Calculated properties

Crystal & Space group & measured & Method & Result \\
\hline
Ag1 Au2 Mn1 S4 & I$\bar{4}$2m, no. 121 & - & PBEsol & density 6.996 g/cm³; mean distance to the nearest neighbour 2.254 Å; lattice constant a 5.585 Å; lattice constant c 10.43 Å; mean distance from Ag to its 4 nearest neighbours 2.495 Å; mean distance from Au to its 4 nearest neighbours 2.431 Å \\
S1 Se7 Ti4 & Cm, no. 8 & - & r2SCAN+rVV10 & density 4.859 g/cm³; mean distance to the nearest neighbour 2.514 Å; lattice constant a 25.47 Å; lattice constant b 3.520 Å; lattice constant c 6.092 Å; β of the conventional cell 103.8 ° \\
B19 nickel titanium & Pmma, no. 51 & TiNi (phase not stated): density 6450 kg/m³ & r2SCAN & density 6.607 g/cm³; mean distance to the nearest neighbour 2.527 Å; lattice constant a 4.086 Å; lattice constant b 2.858 Å; lattice constant c 4.587 Å; mean distance from the Ni site to its 12 nearest neighbours 2.659 Å \\
Au2 Cd1 Mg5 Pt4 & I4/mmm, no. 139 & - & r2SCAN & density 11.88 g/cm³; mean distance to the nearest neighbour 2.749 Å; lattice constant a 4.292 Å; lattice constant c 21.36 Å; mean distance from Mg to its 12 nearest neighbours 2.868 Å; mean distance from Cd to its 12 nearest neighbours 2.886 Å \\
NaMgVO4 & Cmcm & - & r2SCAN & density 3.252 g/cm³; mean distance to the nearest neighbour 1.823 Å; lattice constant a 5.600 Å; lattice constant b 8.773 Å; lattice constant c 6.744 Å; mean distance from the Na site to its 4 nearest neighbours 2.302 Å \\
Au3 In2 Zr2 & R$\bar{3}$m, no. 166 & - & r2SCAN & density 11.02 g/cm³; mean distance to the nearest neighbour 2.855 Å; lattice constant a 4.592 Å; lattice constant c 24.83 Å; mean distance from the Au site to its first shell of neighbours 3.096 Å \\
Pd1 Pt1 Ti1 Y1 & F$\bar{4}$3m, no. 216 & - & r2SCAN & density 9.847 g/cm³; mean distance to the nearest neighbour 2.885 Å; lattice constant a 6.662 Å; mean distance from the Ti site to its 8 nearest neighbours 2.885 Å \\
Al1 N5 Sc2 Y2 & Immm, no. 71 & - & HSE06 & density 4.973 g/cm³; mean distance to the nearest neighbour 2.226 Å; lattice constant a 3.233 Å; lattice constant b 4.650 Å; lattice constant c 16.20 Å; mean distance from the Al site to its 6 nearest neighbours 2.243 Å \\